Computed values

With PBE, we obtain for LaRhSi (space group P4/nmm, No. 129) a density of 6.97 g/cm³, a cohesive energy of 5.78 eV/atom and a states at Fermi level of 0.59 per eV per atom.

Calculations on La2SnI2 (space group R-3m, No. 166) with vdW-DF3-opt2 yield a volume of 39.2 Å³/atom.

With r2SCAN+rVV10, we obtain for the (0001) surface of BaBe2O3 (space group R3) a surface energy of 0.35 J/m2.

Calculations on Sr4Y6Pt7Si3 (space group Amm2, No. 38) (non-spin-polarized) with r2SCAN+rVV10 yield a volume of 23.6 Å³/atom.